Relaxed structures from a DFT study of the etch step *Al + *NH + HF(g) + NH3(g) → *Al-F + *NH-H + NH3(g) (HF splitting its H-F bond over Al and NH, with NH3 as the proton's relay) on AlN(10-10), with one NH2 on each top Al and one H on each top N

They can include metastable forms, forms that only their symmetry keeps from distorting, and reference structures, such as a clean host or a free molecule. Many lattices were held, and may come from another functional. Learned potentials proposed many of the starting structures, and made any amorphous part.

A slab (48 Al, 1 F, 40 H and 61 N atoms), relaxed in r2SCAN+rVV10 with the first 72 atoms held:
150
Lattice="10.556 0 0 -4.6852 8.7729 0 0 0 30" pbc="T T F"
H 1.182 0.505 6
H 3.919 1.971 6
H 6.657 3.428 6
H -1.161 4.895 6
H 1.577 6.352 6
H 4.315 7.818 6
H 2.739 0.37 6.476
H 5.476 1.83 6.475
H 8.215 3.294 6.476
H 0.396 4.754 6.475
H 3.135 6.218 6.476
H 5.872 7.679 6.476
N 1.778 0.233 6.77
N 4.515 1.695 6.77
N 7.253 3.156 6.771
N -0.566 4.62 6.77
N 2.173 6.081 6.771
N 4.91 7.544 6.77
H 8.093 1.277 7.665
H 0.274 2.738 7.665
H 3.012 4.201 7.665
H 5.75 5.662 7.665
H -2.068 7.125 7.665
H 0.67 8.586 7.665
Al 1.391 0.721 8.49
Al 4.128 2.183 8.49
Al 6.866 3.645 8.49
Al -0.952 5.107 8.49
Al 1.786 6.569 8.49
Al 4.524 8.031 8.49
N 8.298 0.921 8.607
N 0.48 2.384 8.607
N 3.218 3.846 8.607
N 5.956 5.308 8.607
N -1.863 6.77 8.607
N 0.875 8.232 8.607
N 3.023 0.95 9.423
N 5.761 2.412 9.423
N -2.057 3.875 9.423
N 0.681 5.337 9.423
N 3.418 6.799 9.423
N -4.4 8.261 9.423
Al 6.633 0.752 9.457
Al 9.371 2.214 9.457
Al 1.553 3.676 9.457
Al 4.29 5.138 9.457
Al 7.028 6.6 9.457
Al -0.79 8.062 9.457
Al 0.003 0.001 11.213
N 6.924 0.212 11.232
Al 2.741 1.463 11.213
N -0.894 1.674 11.232
Al 5.479 2.925 11.213
N 1.843 3.136 11.232
Al -2.339 4.387 11.213
N 4.581 4.598 11.232
Al 0.398 5.849 11.213
N -3.237 6.06 11.232
Al 3.136 7.311 11.213
N -0.499 7.522 11.232
Al 5.278 0.001 12.131
N 1.648 0.213 12.116
Al 8.016 1.463 12.131
N 4.386 1.676 12.116
Al 0.198 2.925 12.131
N 7.124 3.138 12.116
Al 2.936 4.387 12.131
N -0.694 4.6 12.116
Al 5.673 5.849 12.131
N 2.043 6.062 12.116
Al -2.145 7.311 12.131
N 4.781 7.524 12.116
Al 1.371 0.733 13.906
N 8.293 0.942 13.919
Al 4.111 2.189 13.915
N 0.476 2.406 13.921
Al 6.838 3.652 13.908
N 3.217 3.867 13.919
Al -0.974 5.119 13.9
N 5.954 5.33 13.916
Al 1.767 6.582 13.902
N -1.864 6.794 13.918
Al 4.5 8.042 13.901
N 0.874 8.258 13.921
Al 6.644 0.745 14.828
N 3.001 0.949 14.805
Al 9.384 2.189 14.807
N 5.753 2.414 14.812
Al 1.579 3.649 14.816
N -2.063 3.862 14.795
Al 4.313 5.111 14.822
N 0.676 5.319 14.787
Al -3.513 6.582 14.809
N 3.417 6.789 14.796
Al -0.778 8.058 14.817
N 6.144 8.253 14.798
Al 0.384 5.888 16.543
Al 0.001 0.011 16.571
N 6.949 0.231 16.617
Al 2.78 1.475 16.62
N -0.877 1.675 16.611
Al 5.418 2.892 16.633
N 1.854 3.142 16.628
Al 8.179 4.407 16.556
N 4.587 4.599 16.612
N -3.237 6.065 16.596
Al 3.116 7.341 16.562
N -0.488 7.53 16.595
N 1.649 0.186 17.424
Al 0.198 2.944 17.448
N 7.128 3.122 17.427
N -0.698 4.594 17.397
N 2.042 6.044 17.38
N 4.784 7.5 17.424
Al 5.277 0.039 17.529
Al 8.04 1.469 17.542
N 4.377 1.65 17.481
Al 2.958 4.397 17.521
Al 5.693 5.825 17.53
Al -2.118 7.297 17.506
H -0.931 4.957 18.331
H 1.812 6.471 18.295
H 1.462 0.346 18.432
H 6.923 3.477 18.371
H 4.617 7.809 18.386
H 3.875 1.499 19.119
N -1.78 6.787 19.241
N 1.095 8.167 19.201
N 8.421 1.167 19.305
N 6.039 5.336 19.268
N 0.461 2.756 19.358
N 3.143 4.217 19.38
H 7.007 5.511 19.537
H 2.005 8.505 19.511
H 1.251 3.35 19.647
H 4.143 4.17 19.592
H -0.817 6.83 19.553
H 9.248 0.745 19.709
H 0.671 1.776 19.721
H -0.383 3.049 19.846
H 2.826 5.06 19.857
H 5.477 5.738 20.011
H -2.359 7.22 19.956
H 0.484 8.157 20.007
N 3.447 1.536 20.119
H 7.832 1.5 20.057
F 1.102 0.391 20.167
H 2.561 0.952 20.204
H 3.206 2.549 20.201
H 4.14 1.267 20.808

A slab (48 Al, 1 F, 40 H and 61 N atoms), relaxed in r2SCAN+rVV10 with the first 72 atoms held:
150
Lattice="10.556 0 0 -4.6852 8.7729 0 0 0 30" pbc="T T F"
H 1.182 0.505 6
H 3.919 1.971 6
H 6.657 3.428 6
H -1.161 4.895 6
H 1.577 6.352 6
H 4.315 7.818 6
H 2.739 0.37 6.476
H 5.476 1.83 6.475
H 8.215 3.294 6.476
H 0.396 4.754 6.475
H 3.135 6.218 6.476
H 5.872 7.679 6.476
N 1.778 0.233 6.77
N 4.515 1.695 6.77
N 7.253 3.156 6.771
N -0.566 4.62 6.77
N 2.173 6.081 6.771
N 4.91 7.544 6.77
H 8.093 1.277 7.665
H 0.274 2.738 7.665
H 3.012 4.201 7.665
H 5.75 5.662 7.665
H -2.068 7.125 7.665
H 0.67 8.586 7.665
Al 1.391 0.721 8.49
Al 4.128 2.183 8.49
Al 6.866 3.645 8.49
Al -0.952 5.107 8.49
Al 1.786 6.569 8.49
Al 4.524 8.031 8.49
N 8.298 0.921 8.607
N 0.48 2.384 8.607
N 3.218 3.846 8.607
N 5.956 5.308 8.607
N -1.863 6.77 8.607
N 0.875 8.232 8.607
N 3.023 0.95 9.423
N 5.761 2.412 9.423
N -2.057 3.875 9.423
N 0.681 5.337 9.423
N 3.418 6.799 9.423
N -4.4 8.261 9.423
Al 6.633 0.752 9.457
Al 9.371 2.214 9.457
Al 1.553 3.676 9.457
Al 4.29 5.138 9.457
Al 7.028 6.6 9.457
Al -0.79 8.062 9.457
Al 0.003 0.001 11.213
N 6.924 0.212 11.232
Al 2.741 1.463 11.213
N -0.894 1.674 11.232
Al 5.479 2.925 11.213
N 1.843 3.136 11.232
Al -2.339 4.387 11.213
N 4.581 4.598 11.232
Al 0.398 5.849 11.213
N -3.237 6.06 11.232
Al 3.136 7.311 11.213
N -0.499 7.522 11.232
Al 5.278 0.001 12.131
N 1.648 0.213 12.116
Al 8.016 1.463 12.131
N 4.386 1.676 12.116
Al 0.198 2.925 12.131
N 7.124 3.138 12.116
Al 2.936 4.387 12.131
N -0.694 4.6 12.116
Al 5.673 5.849 12.131
N 2.043 6.062 12.116
Al -2.145 7.311 12.131
N 4.781 7.524 12.116
Al 1.37 0.732 13.906
N 8.294 0.943 13.917
Al 4.106 2.194 13.907
N 0.478 2.405 13.921
Al 6.842 3.654 13.905
N 3.214 3.868 13.919
Al -0.973 5.119 13.902
N 5.951 5.328 13.918
Al 1.768 6.582 13.905
N -1.866 6.794 13.917
Al 4.502 8.042 13.903
N 0.873 8.256 13.917
Al 6.651 0.735 14.821
N 3.013 0.95 14.812
Al 9.385 2.188 14.815
N 5.748 2.404 14.807
Al 1.574 3.653 14.817
N -2.062 3.863 14.793
Al 4.306 5.118 14.821
N 0.677 5.324 14.796
Al -3.515 6.582 14.816
N 3.414 6.793 14.806
Al -0.775 8.049 14.812
N 6.145 8.254 14.797
Al -0.001 0.007 16.579
N 6.943 0.225 16.606
Al 2.719 1.472 16.6
N -0.882 1.671 16.61
Al 5.463 2.944 16.588
N 1.844 3.141 16.624
Al 8.187 4.408 16.562
N 4.573 4.598 16.61
Al 0.387 5.883 16.56
N -3.237 6.064 16.598
Al 3.131 7.342 16.582
N -0.488 7.533 16.591
N 1.655 0.186 17.414
N 4.389 1.653 17.443
N 7.134 3.109 17.408
N -0.697 4.599 17.405
N 2.047 6.057 17.415
N 4.797 7.492 17.432
Al 0.184 2.939 17.475
Al 2.94 4.394 17.539
Al 5.696 5.815 17.543
Al -2.123 7.298 17.517
Al 0.621 8.752 17.523
Al 8.038 1.46 17.56
H 6.918 3.542 18.328
H -0.935 4.97 18.338
H 1.407 0.319 18.423
H 4.243 1.879 18.433
H 1.812 6.421 18.352
H 4.669 7.808 18.401
N 6.072 5.186 19.207
N -1.792 6.798 19.245
N 0.994 8.24 19.24
N 8.389 1.095 19.3
N 2.992 4.074 19.343
N 0.432 2.707 19.356
H 1.938 8.493 19.532
H 1.279 3.259 19.612
H -0.845 6.955 19.578
H 9.25 0.711 19.682
H 0.549 1.689 19.664
H 6.872 5.564 19.701
H 3.449 3.282 19.787
F 0.646 0.211 19.915
H -0.376 3.055 19.867
H 3.111 4.878 19.949
H 5.351 4.936 19.868
H -2.426 7.197 19.934
H 0.365 8.59 19.954
H 7.803 1.411 20.06
H 2.303 0.758 20.583
N 3.165 1.235 20.881
H 3.676 0.556 21.44
H 2.863 1.941 21.549

A slab (48 Al, 1 F, 40 H and 61 N atoms), relaxed in r2SCAN+rVV10 with the first 72 atoms held:
150
Lattice="10.556 0 0 -4.6852 8.7729 0 0 0 30" pbc="T T F"
H 1.182 0.505 6
H 3.919 1.971 6
H 6.657 3.428 6
H -1.161 4.895 6
H 1.577 6.352 6
H 4.315 7.818 6
H 2.739 0.37 6.476
H 5.476 1.83 6.475
H 8.215 3.294 6.476
H 0.396 4.754 6.475
H 3.135 6.218 6.476
H 5.872 7.679 6.476
N 1.778 0.233 6.77
N 4.515 1.695 6.77
N 7.253 3.156 6.771
N -0.566 4.62 6.77
N 2.173 6.081 6.771
N 4.91 7.544 6.77
H 8.093 1.277 7.665
H 0.274 2.738 7.665
H 3.012 4.201 7.665
H 5.75 5.662 7.665
H -2.068 7.125 7.665
H 0.67 8.586 7.665
Al 1.391 0.721 8.49
Al 4.128 2.183 8.49
Al 6.866 3.645 8.49
Al -0.952 5.107 8.49
Al 1.786 6.569 8.49
Al 4.524 8.031 8.49
N 8.298 0.921 8.607
N 0.48 2.384 8.607
N 3.218 3.846 8.607
N 5.956 5.308 8.607
N -1.863 6.77 8.607
N 0.875 8.232 8.607
N 3.023 0.95 9.423
N 5.761 2.412 9.423
N -2.057 3.875 9.423
N 0.681 5.337 9.423
N 3.418 6.799 9.423
N -4.4 8.261 9.423
Al 6.633 0.752 9.457
Al 9.371 2.214 9.457
Al 1.553 3.676 9.457
Al 4.29 5.138 9.457
Al 7.028 6.6 9.457
Al -0.79 8.062 9.457
Al 0.003 0.001 11.213
N 6.924 0.212 11.232
Al 2.741 1.463 11.213
N -0.894 1.674 11.232
Al 5.479 2.925 11.213
N 1.843 3.136 11.232
Al -2.339 4.387 11.213
N 4.581 4.598 11.232
Al 0.398 5.849 11.213
N -3.237 6.06 11.232
Al 3.136 7.311 11.213
N -0.499 7.522 11.232
Al 5.278 0.001 12.131
N 1.648 0.213 12.116
Al 8.016 1.463 12.131
N 4.386 1.676 12.116
Al 0.198 2.925 12.131
N 7.124 3.138 12.116
Al 2.936 4.387 12.131
N -0.694 4.6 12.116
Al 5.673 5.849 12.131
N 2.043 6.062 12.116
Al -2.145 7.311 12.131
N 4.781 7.524 12.116
Al 1.372 0.733 13.904
N 8.293 0.941 13.919
Al 4.108 2.192 13.908
N 0.477 2.406 13.921
Al 6.841 3.655 13.903
N 3.215 3.866 13.918
Al -0.972 5.118 13.902
N 5.948 5.329 13.919
Al 1.769 6.583 13.905
N -1.864 6.793 13.918
Al 4.501 8.041 13.904
N 0.873 8.257 13.92
Al 6.651 0.731 14.825
N 3.014 0.946 14.815
Al 9.384 2.188 14.814
N 5.753 2.403 14.806
Al 1.575 3.653 14.814
N 8.491 3.861 14.79
Al 4.301 5.121 14.823
N 0.68 5.326 14.794
Al -3.516 6.585 14.812
N 3.41 6.797 14.809
Al -0.773 8.046 14.817
N -4.407 8.259 14.788
Al 10.548 0.004 16.57
N 6.935 0.226 16.619
Al 2.723 1.465 16.601
N -0.888 1.67 16.612
Al 5.457 2.948 16.578
N 1.847 3.127 16.614
Al 8.191 4.415 16.557
N 4.565 4.591 16.608
Al 0.393 5.881 16.561
N -3.239 6.064 16.593
Al 3.132 7.34 16.596
N -0.486 7.536 16.602
N 1.655 0.175 17.424
N 4.392 1.653 17.438
N 7.122 3.133 17.416
N -0.687 4.582 17.383
N 2.053 6.043 17.422
N 4.794 7.502 17.402
Al 0.196 2.937 17.457
Al 5.675 5.829 17.525
Al -2.123 7.276 17.523
Al 0.616 8.757 17.54
Al 8.025 1.47 17.554
Al 2.935 4.371 17.555
H -0.933 5.009 18.296
H 1.36 0.3 18.406
H 4.248 1.994 18.395
H 6.972 3.533 18.355
H 1.826 6.403 18.362
H 4.858 7.806 18.397
N -1.699 6.695 19.19
N 8.341 1.268 19.339
N 3.041 3.892 19.305
N 5.941 5.331 19.258
N 0.999 8.244 19.258
N 0.272 2.639 19.354
H -0.677 2.255 19.593
H 5.272 4.671 19.639
H -0.803 6.858 19.628
H 1.924 8.532 19.566
H 8.97 0.552 19.718
H 0.979 1.988 19.732
H 2.856 2.994 19.738
F 5.886 8.433 19.699
H 0.437 3.525 19.827
H 5.993 6.121 19.9
H -2.386 6.386 19.863
H 7.654 1.54 20.03
H 3.215 4.571 20.034
H 0.372 8.418 20.033
H 2.956 0.206 20.325
H 1.378 0.288 20.626
N 2.249 0.846 20.678
H 2.467 1.026 21.652

A slab (48 Al, 1 F, 40 H and 61 N atoms), relaxed in r2SCAN+rVV10 with the first 72 atoms held:
150
Lattice="10.556 0 0 -4.6852 8.7729 0 0 0 30" pbc="T T F"
H 1.182 0.505 6
H 3.919 1.971 6
H 6.657 3.428 6
H -1.161 4.895 6
H 1.577 6.352 6
H 4.315 7.818 6
H 2.739 0.37 6.476
H 5.476 1.83 6.475
H 8.215 3.294 6.476
H 0.396 4.754 6.475
H 3.135 6.218 6.476
H 5.872 7.679 6.476
N 1.778 0.233 6.77
N 4.515 1.695 6.77
N 7.253 3.156 6.771
N -0.566 4.62 6.77
N 2.173 6.081 6.771
N 4.91 7.544 6.77
H 8.093 1.277 7.665
H 0.274 2.738 7.665
H 3.012 4.201 7.665
H 5.75 5.662 7.665
H -2.068 7.125 7.665
H 0.67 8.586 7.665
Al 1.391 0.721 8.49
Al 4.128 2.183 8.49
Al 6.866 3.645 8.49
Al -0.952 5.107 8.49
Al 1.786 6.569 8.49
Al 4.524 8.031 8.49
N 8.298 0.921 8.607
N 0.48 2.384 8.607
N 3.218 3.846 8.607
N 5.956 5.308 8.607
N -1.863 6.77 8.607
N 0.875 8.232 8.607
N 3.023 0.95 9.423
N 5.761 2.412 9.423
N -2.057 3.875 9.423
N 0.681 5.337 9.423
N 3.418 6.799 9.423
N -4.4 8.261 9.423
Al 6.633 0.752 9.457
Al 9.371 2.214 9.457
Al 1.553 3.676 9.457
Al 4.29 5.138 9.457
Al 7.028 6.6 9.457
Al -0.79 8.062 9.457
Al 0.003 0.001 11.213
N 6.924 0.212 11.232
Al 2.741 1.463 11.213
N -0.894 1.674 11.232
Al 5.479 2.925 11.213
N 1.843 3.136 11.232
Al -2.339 4.387 11.213
N 4.581 4.598 11.232
Al 0.398 5.849 11.213
N -3.237 6.06 11.232
Al 3.136 7.311 11.213
N -0.499 7.522 11.232
Al 5.278 0.001 12.131
N 1.648 0.213 12.116
Al 8.016 1.463 12.131
N 4.386 1.676 12.116
Al 0.198 2.925 12.131
N 7.124 3.138 12.116
Al 2.936 4.387 12.131
N -0.694 4.6 12.116
Al 5.673 5.849 12.131
N 2.043 6.062 12.116
Al -2.145 7.311 12.131
N 4.781 7.524 12.116
Al 1.373 0.727 13.904
N 8.291 0.937 13.916
Al 4.109 2.2 13.9
N 0.481 2.404 13.918
Al 6.842 3.66 13.899
N 3.221 3.877 13.922
Al -0.975 5.123 13.898
N 5.951 5.332 13.923
Al 1.763 6.586 13.901
N -1.871 6.792 13.921
Al 4.505 8.037 13.904
N 0.863 8.256 13.925
Al 6.64 0.738 14.817
N 3.02 0.947 14.794
Al 9.385 2.184 14.8
N 5.748 2.414 14.801
Al 1.574 3.666 14.801
N -2.058 3.856 14.78
N 0.671 5.335 14.796
Al -3.509 6.569 14.844
N 3.409 6.795 14.798
Al -0.788 8.037 14.841
N -4.404 8.248 14.803
Al 4.316 5.127 14.851
Al 8.195 4.409 16.543
N 6.926 0.22 16.608
Al 2.747 1.485 16.558
N -0.884 1.655 16.599
Al 5.466 2.992 16.57
N 1.859 3.138 16.593
Al 0.354 5.898 16.563
N 7.325 6.041 16.618
Al 3.107 7.33 16.563
N -0.537 7.539 16.639
Al -4.683 8.768 16.574
N 4.581 4.638 16.652
N 1.674 0.232 17.412
N 4.403 1.678 17.417
Al 0.213 2.92 17.422
N 7.147 3.108 17.386
N -0.68 4.552 17.379
N 2.026 6.059 17.41
N 4.745 7.519 17.425
Al 8.022 1.463 17.505
Al 2.924 4.398 17.529
Al 0.596 8.759 17.52
Al 5.759 5.888 17.734
Al -2.224 7.254 17.707
H 6.912 3.532 18.307
H -0.895 4.964 18.301
H 1.829 6.435 18.349
H 1.499 0.494 18.384
H 4.262 1.979 18.383
H 4.619 7.849 18.382
F -3.777 7.07 18.901
N 8.334 1.307 19.338
N 0.296 2.568 19.322
N 2.786 3.973 19.322
N 5.759 4.827 19.258
N -1.361 6.751 19.272
N 1.033 8.351 19.26
H 5.03 4.157 19.462
H -0.369 6.687 19.454
H 6.548 0.042 19.605
H -0.676 2.272 19.579
H 0.933 1.844 19.696
H 2.901 3.048 19.719
H 8.594 0.457 19.826
H 0.604 3.434 19.767
H 7.646 1.777 19.92
H 3.163 4.634 19.992
H -1.891 6.334 20.026
H 0.331 8.374 19.988
H 6.09 5.232 20.123
H -2.073 8.54 20.249
N 1.937 0.433 20.65
H -3.546 8.621 20.884
H 2.32 0.778 21.525

A slab (48 Al, 1 F, 40 H and 61 N atoms), relaxed in r2SCAN+rVV10 with the first 72 atoms held:
150
Lattice="10.556 0 0 -4.6852 8.7729 0 0 0 30" pbc="T T F"
H 1.182 0.505 6
H 3.919 1.971 6
H 6.657 3.428 6
H -1.161 4.895 6
H 1.577 6.352 6
H 4.315 7.818 6
H 2.739 0.37 6.476
H 5.476 1.83 6.475
H 8.215 3.294 6.476
H 0.396 4.754 6.475
H 3.135 6.218 6.476
H 5.872 7.679 6.476
N 1.778 0.233 6.77
N 4.515 1.695 6.77
N 7.253 3.156 6.771
N -0.566 4.62 6.77
N 2.173 6.081 6.771
N 4.91 7.544 6.77
H 8.093 1.277 7.665
H 0.274 2.738 7.665
H 3.012 4.201 7.665
H 5.75 5.662 7.665
H -2.068 7.125 7.665
H 0.67 8.586 7.665
Al 1.391 0.721 8.49
Al 4.128 2.183 8.49
Al 6.866 3.645 8.49
Al -0.952 5.107 8.49
Al 1.786 6.569 8.49
Al 4.524 8.031 8.49
N 8.298 0.921 8.607
N 0.48 2.384 8.607
N 3.218 3.846 8.607
N 5.956 5.308 8.607
N -1.863 6.77 8.607
N 0.875 8.232 8.607
N 3.023 0.95 9.423
N 5.761 2.412 9.423
N -2.057 3.875 9.423
N 0.681 5.337 9.423
N 3.418 6.799 9.423
N -4.4 8.261 9.423
Al 6.633 0.752 9.457
Al 9.371 2.214 9.457
Al 1.553 3.676 9.457
Al 4.29 5.138 9.457
Al 7.028 6.6 9.457
Al -0.79 8.062 9.457
Al 0.003 0.001 11.213
N 6.924 0.212 11.232
Al 2.741 1.463 11.213
N -0.894 1.674 11.232
Al 5.479 2.925 11.213
N 1.843 3.136 11.232
Al -2.339 4.387 11.213
N 4.581 4.598 11.232
Al 0.398 5.849 11.213
N -3.237 6.06 11.232
Al 3.136 7.311 11.213
N -0.499 7.522 11.232
Al 5.278 0.001 12.131
N 1.648 0.213 12.116
Al 8.016 1.463 12.131
N 4.386 1.676 12.116
Al 0.198 2.925 12.131
N 7.124 3.138 12.116
Al 2.936 4.387 12.131
N -0.694 4.6 12.116
Al 5.673 5.849 12.131
N 2.043 6.062 12.116
Al -2.145 7.311 12.131
N 4.781 7.524 12.116
Al 1.369 0.733 13.905
N 8.295 0.944 13.918
Al 4.106 2.195 13.905
N 0.478 2.407 13.92
Al 6.841 3.656 13.903
N 3.216 3.868 13.921
Al -0.973 5.117 13.902
N 5.95 5.331 13.919
Al 1.766 6.581 13.901
N -1.867 6.792 13.917
Al 4.503 8.043 13.905
N 0.872 8.255 13.916
Al 6.647 0.734 14.815
N 3.015 0.944 14.805
Al -1.169 2.193 14.82
N 5.748 2.407 14.81
Al 1.572 3.653 14.824
N 8.488 3.864 14.793
Al 4.307 5.119 14.826
N 0.678 5.326 14.792
Al -3.514 6.583 14.818
N 3.411 6.79 14.799
Al -0.774 8.043 14.814
N -4.406 8.257 14.806
Al 10.544 0.019 16.584
N 6.931 0.217 16.597
Al 2.726 1.475 16.582
N -0.887 1.678 16.611
Al 5.454 2.954 16.586
N 1.854 3.134 16.621
Al -2.357 4.413 16.561
N 4.584 4.61 16.622
Al 0.383 5.868 16.562
N -3.236 6.069 16.603
Al 3.121 7.332 16.571
N -0.488 7.53 16.595
N 1.661 0.178 17.438
N 4.39 1.654 17.434
N 7.128 3.119 17.411
N -0.69 4.576 17.389
N 2.043 6.046 17.421
N 4.779 7.507 17.417
Al 8.027 1.446 17.528
Al 0.204 2.925 17.532
Al -2.112 7.274 17.536
Al 0.619 8.753 17.526
Al 2.95 4.384 17.558
Al 5.696 5.851 17.555
H -0.917 4.99 18.314
H 1.524 0.517 18.394
H 4.209 1.87 18.418
H 6.958 3.451 18.366
H 1.816 6.402 18.359
H 4.576 7.857 18.365
N -1.65 6.644 19.191
N 8.359 0.973 19.262
N 0.429 2.497 19.32
N 3.211 4.131 19.342
N 6.046 5.592 19.329
N 0.95 8.275 19.256
H -0.737 6.973 19.502
H 9.244 1.328 19.611
H 1.385 2.675 19.624
H 1.905 8.315 19.59
H 6.944 5.264 19.662
H 3.518 3.291 19.817
H -0.148 3.077 19.926
H 5.3 5.146 19.855
H 7.657 1.137 19.973
H 2.629 4.645 19.992
H -2.277 6.725 19.978
H 0.339 8.649 19.977
F 3.137 0.954 20.251
H -4.046 7.818 20.347
H 0.438 0.703 20.363
H 2.268 0.415 20.51
N -3.724 8.691 20.778
H -3.951 8.645 21.766

A slab (48 Al, 1 F, 40 H and 61 N atoms), relaxed in r2SCAN+rVV10 with the first 72 atoms held:
150
Lattice="10.556 0 0 -4.6852 8.7729 0 0 0 30" pbc="T T F"
H 1.182 0.505 6
H 3.919 1.971 6
H 6.657 3.428 6
H -1.161 4.895 6
H 1.577 6.352 6
H 4.315 7.818 6
H 2.739 0.37 6.476
H 5.476 1.83 6.475
H 8.215 3.294 6.476
H 0.396 4.754 6.475
H 3.135 6.218 6.476
H 5.872 7.679 6.476
N 1.778 0.233 6.77
N 4.515 1.695 6.77
N 7.253 3.156 6.771
N -0.566 4.62 6.77
N 2.173 6.081 6.771
N 4.91 7.544 6.77
H 8.093 1.277 7.665
H 0.274 2.738 7.665
H 3.012 4.201 7.665
H 5.75 5.662 7.665
H -2.068 7.125 7.665
H 0.67 8.586 7.665
Al 1.391 0.721 8.49
Al 4.128 2.183 8.49
Al 6.866 3.645 8.49
Al -0.952 5.107 8.49
Al 1.786 6.569 8.49
Al 4.524 8.031 8.49
N 8.298 0.921 8.607
N 0.48 2.384 8.607
N 3.218 3.846 8.607
N 5.956 5.308 8.607
N -1.863 6.77 8.607
N 0.875 8.232 8.607
N 3.023 0.95 9.423
N 5.761 2.412 9.423
N -2.057 3.875 9.423
N 0.681 5.337 9.423
N 3.418 6.799 9.423
N -4.4 8.261 9.423
Al 6.633 0.752 9.457
Al 9.371 2.214 9.457
Al 1.553 3.676 9.457
Al 4.29 5.138 9.457
Al 7.028 6.6 9.457
Al -0.79 8.062 9.457
Al 0.003 0.001 11.213
N 6.924 0.212 11.232
Al 2.741 1.463 11.213
N -0.894 1.674 11.232
Al 5.479 2.925 11.213
N 1.843 3.136 11.232
Al -2.339 4.387 11.213
N 4.581 4.598 11.232
Al 0.398 5.849 11.213
N -3.237 6.06 11.232
Al 3.136 7.311 11.213
N -0.499 7.522 11.232
Al 5.278 0.001 12.131
N 1.648 0.213 12.116
Al 8.016 1.463 12.131
N 4.386 1.676 12.116
Al 0.198 2.925 12.131
N 7.124 3.138 12.116
Al 2.936 4.387 12.131
N -0.694 4.6 12.116
Al 5.673 5.849 12.131
N 2.043 6.062 12.116
Al -2.145 7.311 12.131
N 4.781 7.524 12.116
Al 1.369 0.733 13.903
N 8.294 0.944 13.919
Al 4.109 2.195 13.904
N 0.477 2.408 13.919
Al 6.844 3.656 13.904
N 3.215 3.869 13.92
Al -0.973 5.119 13.906
N 5.951 5.329 13.917
Al 1.764 6.58 13.905
N -1.865 6.793 13.918
Al 4.5 8.041 13.903
N 0.873 8.255 13.917
Al 6.649 0.732 14.82
N 3.016 0.943 14.795
Al -1.169 2.196 14.817
N 5.755 2.406 14.805
Al 1.57 3.658 14.821
N 8.489 3.866 14.802
Al 4.309 5.118 14.823
N 0.673 5.33 14.806
Al -3.512 6.578 14.815
N 3.41 6.79 14.803
Al -0.771 8.044 14.817
N 6.146 8.252 14.796
Al 10.535 0.023 16.565
N 6.931 0.213 16.608
Al 2.729 1.487 16.566
N -0.889 1.683 16.608
Al 5.46 2.946 16.581
N 1.852 3.145 16.61
Al 8.202 4.405 16.578
N 4.592 4.609 16.612
Al 0.377 5.869 16.583
N -3.23 6.061 16.601
Al 3.119 7.327 16.577
N -0.489 7.531 16.604
N 1.645 0.199 17.389
N 4.392 1.646 17.419
N 7.127 3.113 17.434
N -0.692 4.573 17.424
N 2.048 6.036 17.435
N 4.784 7.502 17.425
Al 8.035 1.446 17.534
Al 0.22 2.917 17.539
Al 2.96 4.368 17.547
Al 5.705 5.842 17.548
Al -2.134 7.305 17.518
Al 0.61 8.759 17.541
H 4.175 2.045 18.348
H 1.472 0.49 18.356
H 6.958 3.429 18.395
H -0.917 4.949 18.359
H 1.852 6.39 18.38
H 4.576 7.846 18.372
N 3.4 3.82 19.234
N -1.757 6.908 19.231
N 8.376 0.932 19.263
N 0.592 2.55 19.285
N 6.015 5.432 19.291
N 0.975 8.271 19.286
H 9.352 1.011 19.53
H 4.324 4.131 19.537
H 1.949 8.45 19.536
H 1.5 2.286 19.642
H -0.882 7.212 19.631
H 6.905 5.135 19.678
H 7.856 1.385 20.008
H -0.101 2.538 20.02
H 2.773 3.878 20.023
H 5.471 5.834 20.044
H -2.431 6.712 19.954
H 0.419 8.728 20.004
H 0.747 4.479 20.245
H 0.531 6.1 20.505
F -1.956 4.145 20.644
H -1.092 4.657 20.784
N 0.327 5.171 20.875
H 0.777 5.086 21.78
